Simulation summary

r2SCAN meta-GGA gives SnGe2O4 (P42/mbc) (at 600 K) a 50% thermal conductivity accumulation frequency at 100 nm grain size of 53 cm-1 and a 90% thermal conductivity accumulation frequency at 100 nm grain size of 190 cm-1.
r2SCAN meta-GGA predicts that CaIn₂SnO₆ (R3) (temp. 600 K) has a 50% thermal conductivity accumulation frequency at 100 nm grain size of 76 cm-1 and a 90% thermal conductivity accumulation frequency at 100 nm grain size of 184 cm-1.
r2SCAN+U predicts that RbCrV₂O₇ (P2/c) (temp. 300 K) has a 50% thermal conductivity accumulation frequency at 100 nm grain size of 90 cm-1 and a 90% thermal conductivity accumulation frequency at 100 nm grain size of 335 cm-1.
r2SCAN+rVV10 predicts that BaCaMgSb₂ (Cmc2₁) (temp. 600 K) has a 50% thermal conductivity accumulation frequency at 100 nm grain size of 48 cm-1 and a 90% thermal conductivity accumulation frequency at 100 nm grain size of 101 cm-1.